Computed values

formula, symmetry, functional, result
Ba6Ga10Al2O23(O2), No. 5, r²SCAN, energy of the self-trapped hole level above the valence band maximum 2.97 eV; STH binding energy 1.39 eV
Rb4NaVWO4F8, No. 8, r2SCAN+rVV10, energy of the self-trapped hole level above the valence band maximum 2.51 eV; STH binding energy 1.05 eV
Ba3Ta2O8, No. 166, r²SCAN, energy of the self-trapped hole level above the valence band maximum 2.97 eV; STH binding energy 0.92 eV
CsK3Sn2Cl8, No. 1, r2SCAN+rVV10, energy of the self-trapped hole level above the valence band maximum 2.72 eV; STH binding energy 1.20 eV
Na2Si25C24H15I, No. 1, r2SCAN+rVV10, energy of the self-trapped hole level above the valence band maximum 1.81 eV; STH binding energy 0.92 eV
Dy10TiSi9O34, Cm, r²SCAN, energy of the self-trapped hole level above the valence band maximum 2.51 eV; STH binding energy 1.19 eV
Ba3Hf2O7, No. 139, r²SCAN, energy of the self-trapped hole level above the valence band maximum 1.46 eV; STH binding energy 0.48 eV; depth of the small hole polaron state localised on oxygen 1.46 eV
SrTi3O7, No. 11, r²SCAN, energy of the self-trapped hole level above the valence band maximum 1.77 eV; STH binding energy 0.61 eV
Zn8In3Ga5O20, No. 194, r²SCAN, energy of the self-trapped hole level above the valence band maximum 0.83 eV; STH binding energy 0.21 eV
Ba3V2O8, R-3m, r²SCAN, energy of the self-trapped hole level above the valence band maximum 1.49 eV; STH binding energy 0.58 eV; depth of the small hole polaron state localised on oxygen 1.49 eV
MgZnO2, Pna21, r²SCAN, energy of the self-trapped hole level above the valence band maximum 0.79 eV; STH binding energy 0.22 eV
TiGeF6, No. 2, r2SCAN+rVV10, energy of the self-trapped hole level above the valence band maximum 3.13 eV; STH binding energy 1.51 eV
LiCu4Mg5(SO4)5F5, No. 2, r²SCAN, energy of the self-trapped hole level above the valence band maximum 2.73 eV; STH binding energy 1.40 eV